MACE-MPA-0 (machine-learned potential) run on FePt2Ni in P4/mmm (remark: not the ground state) finished: isotropic shear modulus μ (Hill approximation) = 91.15 GPa, Hill-averaged Young's modulus = 239.9 GPa, elastic constant C11 = 338.3 GPa, elastic constant C12 = 186.9 GPa, elastic constant C13 = 175.6 GPa, elastic constant C33 = 241.2 GPa